Calculated properties

Crystal & Space group & System & lab value & Method & Remark & Result \\
\hline
Sc2Ag3 & I4/mmm & - & - & DFT (PBEsol) & - & volume 18.6 Å³ per atom \\
AuAgIn & F-43m & - & - & WC & - & density of states within about 0.2 eV of the Fermi level 0.401 states/eV per atom; mean Fermi velocity 10.94 10⁵ m/s \\
Cu3PSSe3 & Cm & - & - & DFT-LDA & doubtful: the gap is so narrow that the bands may be crossed or inverted & computed band gap 0.10 eV \\
CuAl4 & P-6m2 & - & - & r2SCAN meta-GGA & - & density 3.818 g/cm³; mean distance to the nearest neighbour 2.688 Å; lattice constant a 2.801 Å; lattice constant c 21.95 Å; mean distance from the Cu site to its 12 nearest neighbours 2.689 Å \\
K$_2$NaOI & P4/mmm & - & - & r2SCAN meta-GGA & - & volume 27.0 Å³ per atom \\
CV$_2$ & P-3m1 & +3% [0001] uniaxial strain & unstrained VC0.5 (alloy, orthorhombic, Pbcn): band gap = 0 eV (a metal, no gap) & HSE06 hybrid DFT & - & computed band gap 0.00 eV \\
MgZn$_3$Se$_2$Te$_2$ & P3m1 & - & - & AM05 & - & computed band gap 0.72 eV \\
Bi$_3$ScSe$_3$Te$_3$ & R3m & - & - & vdW-DF-cx & doubtful: it includes the strain energy of another functional's geometry & formation energy -0.58 eV per atom \\
cubic ceric oxide & - & +2.4% [110] uniaxial strain & - & PET-OMat-S (machine-learned potential) & - & energy relative to the unstrained cell 3.508 meV/atom; uniaxial stress, positive in tension 3.350 GPa \\
Co$_6$ZnGaSi$_4$ & P6/mmm & - & - & AM05 & - & density of states within about 0.4 eV of the Fermi level 0.827 states/eV per atom; spin polarisation near the Fermi level -9.03 %; largest spin moment on one atom 0.354 μB \\
BeCdSe$_2$ & Pmn2$_1$ & - & - & HSE06 hybrid DFT & - & lowest optical phonon at the zone centre (negative if imaginary) 42.70 cm⁻¹ \\
Ag3TiAl4 & P4/mmm & on the lattice of Ag3CoAl4 & - & HSE06 hybrid DFT & without LO-TO splitting & highest zone-center phonon frequency 347 cm⁻¹ \\
IrSb3 & Im-3 & -0.8% biaxial strain in the (111) plane & - & HSE06 hybrid DFT & - & computed smallest direct gap 0.727 eV \\
Hf$_2$PdSi$_2$ & Immm & - & - & DFT (PBEsol) & - & density of states within about 0.2 eV of the Fermi level 0.537 states/eV per atom; shear modulus (Hill average) 100.6 GPa; Young's modulus (Hill average) 252.8 GPa; Poisson's ratio (Hill average) 0.256; longitudinal speed of sound in a polycrystal 5.374 km/s; transverse speed of sound in a polycrystal 3.076 km/s \\
SrAg$_2$GeSi & Fmm2 & - & - & r2SCAN meta-GGA & - & volume 20.8 Å³ per atom \\
rhombohedral indium(II) selenide & - & - & - & PET-OMat-S+D3(BJ) (machine-learned potential) & - & lowest optical phonon at the zone centre (negative if imaginary) 39.26 cm⁻¹ \\